{"formula": "a-Si:H with 10 at.% H (H12Si108 model)", "case": "one Xe atom, at one cell's bottleneck, in a ring of 16 Si atoms, centred 1.33 Å from the nearest atom of the undisturbed glass, closest contact Xe to H 2.43 Å", "xc": "r2SCAN+rVV10", "remark": "a learned potential made the glass", "length of the hop over the barrier [Å]": 5.8, "largest net move of an atom of the glass in the hop over the barrier [Å]": 0.5, "barrier of that single hop from its shallower side (at coarser settings) [eV]": 2.12, "barrier of that single hop from its deeper side (at coarser settings) [eV]": 2.60}
{"formula": "amorphous SiOₓ with x = 1.75 (modelled as Si40O70)", "case": "one N2 molecule, at one cell's bottleneck, in a ring of 7 Si and 6 O atoms, centred 2.38 Å from the nearest atom of the undisturbed glass, closest contact N to O 2.63 Å", "xc": "r2SCAN+rVV10", "remark": "the glass is a bond-switching model", "length of the hop over the barrier [Å]": 6.1, "largest net move of an atom of the glass in the hop over the barrier [Å]": 0.1, "barrier of that single hop from its shallower side (at coarser settings) [eV]": 0.57, "barrier of that single hop from its deeper side (at coarser settings) [eV]": 0.70}
{"formula": "non-crystalline SiO2 of normal mass density from a bond-switching simulation", "case": "one HCl molecule, closest guest–host pair H···O at 2.55 Å, in one cell's bottleneck centred 2.49 Å from the nearest atom of the glass without the guest", "xc": "r2SCAN+rVV10", "remark": "the glass is a bond-switching model; the gas only turns or shifts at the saddle; the top is approximate, as no saddle converged", "length of the hop over the barrier [Å]": 0.1, "largest net move of an atom of the glass in the hop over the barrier [Å]": 0.0, "barrier of that single hop from its shallower side (at coarser settings) [eV]": 0.65, "barrier of that single hop from its deeper side (at coarser settings) [eV]": 0.67}
{"formula": "non-crystalline GeS2", "case": "one Xe atom, closest guest–host pair Xe···S at 3.21 Å, in one cell's bottleneck centred 2.39 Å from the nearest atom of the glass without the guest", "xc": "r2SCAN+rVV10", "remark": "a learned potential made the glass; the top is approximate, as no saddle converged", "length of the hop over the barrier [Å]": 5.4, "largest net move of an atom of the glass in the hop over the barrier [Å]": 1.5, "barrier of that single hop from its shallower side (at coarser settings) [eV]": 0.40, "barrier of that single hop from its deeper side (at coarser settings) [eV]": 0.45}
{"formula": "amorphous MgAl2O4", "case": "one Ne atom, at one cell's bottleneck, in a ring of 5 Al and 5 O atoms, centred 1.16 Å from the nearest atom of the undisturbed glass, closest contact Ne to Al 2.15 Å", "xc": "r2SCAN+rVV10", "remark": "a learned potential made the glass; bonds of the glass change", "length of the hop over the barrier [Å]": 3.8, "largest net move of an atom of the glass in the hop over the barrier [Å]": 0.7, "barrier of that single hop from its shallower side (at coarser settings) [eV]": 0.63, "barrier of that single hop from its deeper side (at coarser settings) [eV]": 1.60}
{"formula": "amorphous ZrSiO4", "case": "one H2O molecule, at one cell's bottleneck, in a ring of 2 Zr, 4 Si and 6 O atoms, centred 2.05 Å from the nearest atom of the undisturbed glass, closest contact H to O 1.90 Å", "xc": "r2SCAN+rVV10", "remark": "a learned potential made the glass; bonds of the glass change; for the intact gas, which may also react with the glass; one of the path's saddles is unconfirmed, so the barrier may be too low; a lower path may be missing", "length of the hop over the barrier [Å]": 3.3, "largest net move of an atom of the glass in the hop over the barrier [Å]": 0.7, "barrier of that single hop from its shallower side (at coarser settings) [eV]": 0.93, "barrier of that single hop from its deeper side (at coarser settings) [eV]": 0.95}
{"formula": "organosilica glass (SiCOH) with equimolar CH3 and Si (model composition Si22C22O33H66)", "case": "one Cl2 molecule, closest guest–host pair Cl···H at 2.66 Å, in one cell's bottleneck centred 1.09 Å from the nearest atom of the glass without the guest", "xc": "r2SCAN+rVV10", "remark": "the glass is a bond-switching model; for the intact gas, which may also react with the glass; a lower path may be missing", "length of the hop over the barrier [Å]": 2.8, "largest net move of an atom of the glass in the hop over the barrier [Å]": 2.0, "barrier of that single hop from its shallower side (at coarser settings) [eV]": 0.17, "barrier of that single hop from its deeper side (at coarser settings) [eV]": 0.73}
{"formula": "non-crystalline Nb2O5", "case": "one N2 molecule, at one cell's bottleneck, in a ring of 5 Nb and 5 O atoms, centred 1.98 Å from the nearest atom of the undisturbed glass, closest contact N to O 2.29 Å", "xc": "r2SCAN+rVV10", "remark": "a learned potential made the glass; bonds of the glass change", "length of the hop over the barrier [Å]": 4.5, "largest net move of an atom of the glass in the hop over the barrier [Å]": 1.3, "barrier of that single hop from its shallower side (at coarser settings) [eV]": 0.76, "barrier of that single hop from its deeper side (at coarser settings) [eV]": 1.60}
{"formula": "non-crystalline As2Se3", "case": "one Ar atom, closest guest–host pair Ar···As at 3.21 Å, in one cell's bottleneck centred 1.73 Å from the nearest atom of the glass without the guest", "xc": "r2SCAN+rVV10", "remark": "a learned potential made the glass; the top is approximate, as no saddle converged", "length of the hop over the barrier [Å]": 3.5, "largest net move of an atom of the glass in the hop over the barrier [Å]": 2.0, "barrier of that single hop from its shallower side (at coarser settings) [eV]": 0.28, "barrier of that single hop from its deeper side (at coarser settings) [eV]": 0.47}
{"formula": "amorphous Sc2O3", "case": "one Kr atom, at one cell's bottleneck, in a ring of 5 Sc and 5 O atoms, centred 1.29 Å from the nearest atom of the undisturbed glass, closest contact Kr to O 2.54 Å", "xc": "r2SCAN+rVV10", "remark": "a learned potential made the glass; bonds of the glass change; a lower path may be missing", "length of the hop over the barrier [Å]": 2.3, "largest net move of an atom of the glass in the hop over the barrier [Å]": 2.3, "barrier of that single hop from its shallower side (at coarser settings) [eV]": 1.09, "barrier of that single hop from its deeper side (at coarser settings) [eV]": 1.71}